When the N–Zr complex (N_i–Zr_Al) in wurtzite aluminum nitride (charge +1, spin 1/2, about C1 symmetry, nucleus: N with 4 Al at 1.86 to 1.91 Å, 2.79 Å from the atom with the most spin) is calculated with PBEsol on HSE06 geometries, the isotropic part of the nitrogen-14 hyperfine tensor is 6.24 MHz, the ¹⁴N anisotropic hyperfine constant b (A∥ = a + 2b) is 2.02 MHz, the e²Qq/h (¹⁴N) is -0.36 MHz and the net unpaired spin inside the atomic Voronoi polyhedron is 0.038 electrons.